First-principles data

* TiN(111) surface with 1 ML of F at the lattice positions of the next N layer, reaction Mo(CO)6 → Mo(CO)5* + CO, 0.93 nm² supercell: r2SCAN+rVV10 length of the new Mo-F bond in the product 2.44 Å
* amorphous Al2O3 with 7.2 F per nm², reaction F* + MoOCl4 → MoOFCl4* (bound by one of its O in the place of that F), 1.11 nm² cell: r2SCAN+rVV10 (remark: one patch of a glass that a learned potential made; the slab has a lower form) length of the new Mo-F bond in the product 2.08 Å, length of the new O-Al bond in the product 1.82 Å